Computed values

formula, experiment, functional, lattice parameter a [angstrom], density ρ [g/cc], nearest-neighbor distance averaged over all atoms [angstrom]
bcc Na, "a = 4.291 Å (bcc, 293 K), density 0.9712 g/cm³ (298 K)", DFT (PBEsol), 4.173, 1.051, 3.614